First-principles data

[MACE-MPA-0 (machine-learned potential)] Co3Ga2 (space group P4/mmm): lowest ω_opt(Γ) (< 0 if imaginary) = 78.80 cm-1
[DFT (PBEsol)] Pd2Sn3 (space group P-3m1, no. 164), on the lattice of Pd2In3: average DOS within approximately ±0.2 eV of the Fermi level = 0.451 states/eV per atom
[MACE-MPA-0 (machine-learned potential)] YFeO3 (space group Imma, no. 74): isotropic shear modulus μ (Hill approximation) = 60.77 GPa, polycrystalline Young's modulus (Hill) = 161.7 GPa, structural energy difference relative to the R-3c form = -14.11 meV per atom, Hill-averaged Poisson ratio = 0.331, polycrystalline longitudinal sound velocity = 6.699 km/s, isotropic aggregate V_S = 3.369 km/s [measured: YFeO3 (Pnma): longitudinal speed of sound = 6.9 km/s (single crystal), transverse speed of sound = 4000 m/s, or 4 km/s]
[DD-RSH-CAM] SrPb2Te3 (space group P-3m1): calculated band-gap energy = 1.60 eV
[r2SCAN+rVV10] Sn2CuO3 (space group P21/m, no. 11): calculated band-gap energy = 0.00 eV
[PET-OMat-S (machine-learned potential)] BaNi2O3 (space group Cmmm, no. 65) (remark: doubtful: it relaxed to a cell whose proportions differ from the given one's by over 8%; without LO-TO splitting): ω_max(Γ) = 572 cm-1
[rev-vdW-DF2] AsCl5 (space group C2/m, no. 12), at 2 GPa (remark: doubtful): harmonic mean of the directional hole effective masses = 1.371 m0
[DFT (r2SCAN)] Ti3NbN (space group Pm-3m), on the lattice of Hf3NbN: average nearest-neighbour interatomic distance = 2.402 Å, Ti-site bond length averaged over the 2 nearest neighbours = 2.218 Å
[DFT (r2SCAN)] Ce2O2S (space group P-3m1, no. 164): net magnetization = 0.40 Bohr magnetons per atom
[DFT (PBEsol)] LiNbO3-type MgTiO3 (space group R3c), -2% biaxial strain in the (0001) plane: conduction-band effective mass = 1.76 m0
[DFT-LDA] V4Mo3Ru (space group P4/mmm, no. 123): volume per atom = 13.5 Å³/atom
[hybrid DFT (HSE06)] Sc2O3 (space group C2/m, no. 12): calculated direct band gap = 5.678 eV [measured: Sc2O3 (Ia-3): band gap = 6.0 eV (approximate)]